{"compound": "VCd2Tl3F9", "space_group": "P-3m1, trigonal", "method": "r2SCAN+U", "cell volume per atom [Å³ per atom]": 16.3}
{"compound": "BaAlSi", "space_group": "P63/mmc", "method": "r²SCAN", "cell volume per atom [Å³ per atom]": 27.9}
{"compound": "Ba2Ir2In", "space_group": "Immm", "method": "r²SCAN", "cell volume per atom [Å³ per atom]": 27.0}
{"compound": "AgCu3Ni4O12", "space_group": "Im-3", "method": "r2SCAN+U", "cell volume per atom [Å³ per atom]": 9.3}
{"compound": "Na4MgTeO6", "space_group": "C2", "method": "r²SCAN", "cell volume per atom [Å³ per atom]": 11.4}
{"compound": "HfAg3Br2F6", "space_group": "C2/m, monoclinic", "method": "r²SCAN", "cell volume per atom [Å³ per atom]": 18.3}
{"compound": "Ta2Nb3B6", "space_group": "Cmmm", "method": "r²SCAN", "cell volume per atom [Å³ per atom]": 10.7}
{"compound": "CuPdEuP2", "space_group": "I-4m2, tetragonal", "method": "r²SCAN", "cell volume per atom [Å³ per atom]": 16.5}
{"compound": "AuPd8Sc2", "space_group": "C2/m, monoclinic", "method": "r²SCAN", "cell volume per atom [Å³ per atom]": 15.9}
{"compound": "Rb2KPdO2", "space_group": "Pnnm", "method": "r2SCAN+rVV10", "cell volume per atom [Å³ per atom]": 23.3}
{"compound": "CuNb3", "space_group": "P4/nmm, tetragonal", "method": "r²SCAN", "cell volume per atom [Å³ per atom]": 16.6}
{"compound": "C12H19NOZn", "space_group": "P-1", "method": "r2SCAN+rVV10", "cell volume per atom [Å³ per atom]": 8.5}
{"compound": "GaCu2CoSc4", "space_group": "R-3m, rhombohedral", "method": "r²SCAN", "cell volume per atom [Å³ per atom]": 17.1}
{"compound": "AlAuPd14", "space_group": "Amm2, orthorhombic", "method": "r²SCAN", "cell volume per atom [Å³ per atom]": 15.0}
{"compound": "V3CrSe8", "space_group": "R-3m, rhombohedral", "method": "r2SCAN+rVV10", "cell volume per atom [Å³ per atom]": 20.8}
{"compound": "C32H30Ag2N4O8", "space_group": "P-1, triclinic", "method": "r2SCAN+rVV10", "cell volume per atom [Å³ per atom]": 9.1}
{"compound": "Zn12Hf", "space_group": "I4/mmm, tetragonal", "method": "r²SCAN", "cell volume per atom [Å³ per atom]": 14.5}
{"compound": "RhLi8O6", "space_group": "R-3, rhombohedral", "method": "r²SCAN", "cell volume per atom [Å³ per atom]": 8.3}
{"compound": "Y2Mn3Sb3O14", "space_group": "C2/m", "method": "r2SCAN+U", "cell volume per atom [Å³ per atom]": 12.0}
{"compound": "Sn2IrRhMg4", "space_group": "P-6m2, hexagonal", "method": "r²SCAN", "cell volume per atom [Å³ per atom]": 19.2}
{"compound": "CuBiKCl6", "space_group": "C2, monoclinic", "method": "r2SCAN+U+rVV10", "cell volume per atom [Å³ per atom]": 28.7}
{"compound": "ThCeN2Te", "space_group": "I4mm, tetragonal", "method": "r²SCAN", "cell volume per atom [Å³ per atom]": 21.3}
{"compound": "Ti3V2Ge3", "space_group": "P63/mcm", "method": "r²SCAN", "cell volume per atom [Å³ per atom]": 15.1}
{"compound": "CaZr2Pd9", "space_group": "P4/mmm", "method": "r²SCAN", "cell volume per atom [Å³ per atom]": 16.3}